Calculations on a Zn atom (bonded to 4 O at 1.92 to 2.06 Å) in amorphous In-Ga-Zn oxide (In:Ga:Zn = 2:1:3) (defect-free, quenched sample 3) with HSE06 on r²SCAN geometries (remark: such values missed their lab check; a learned potential made the glass) yield a C_Q(⁶⁷Zn) of 12.9 MHz.